Simulation summary

With DFT-PBE, we obtain for K4LiBO4 [I222] an atomic volume of 15.1 Å³/atom.
Calculations on Li2TiVO5 [P4/nmm] with r²SCAN+U yield an atomic volume of 11.1 Å³/atom.
With r²SCAN+U, we obtain for Cr2ClF5 [Pmn21] a ρ_calc of 3.70 g/cm^3 and an energy above the convex hull of competing phases of 81 meV/atom.
With DFT-r2SCAN, we obtain for LiFe4AlO8 [C2/m] a calculated VBM–CBM gap of 0.66 eV.